Simulation summary

compound  case  functional  remark  result
CH₃CH(CH₃)CH₂C(CH₃)CH₃* → CH₃CH(CH₃)CHC(CH₃)CH₃* + H* on Ru(10-11)  -  RPBE//rev-vdW-DF2  not checked against measurements  reaction energy (each species adsorbed separately) -0.41 eV
amorphous InGaZnO4 of low density (5.53 g/cm³)  In atom (neighbours O at 2.07, 2.09, 2.28, 2.37 and 2.37 Å; nearest metal Zn at 3.14 Å; 2.11 Å from the defect) with the most spin in its sphere at an O vacancy (charge +1; the missing O was bonded to 2 In and 1 Zn; nearest metals In at 2.1 Å, In at 2.1 Å, Zn at 2.7 Å, Zn at 3.6 Å and Zn at 3.7 Å)  r2SCAN meta-GGA  not checked against measurements; a learned potential made the glass; it may ionize in a larger cell; this method's Ga and In couplings were 30 to 70% too small in two measured radicals; the isotropic part lacks core polarization; this form is never the stable one in HSE06  isotropic ¹¹⁵In hyperfine coupling 2487 MHz; principal ¹¹⁵In hyperfine value (smallest in size) 2438 MHz; principal ¹¹⁵In hyperfine value (middle in size) 2441 MHz; principal ¹¹⁵In hyperfine value (largest in size) 2582 MHz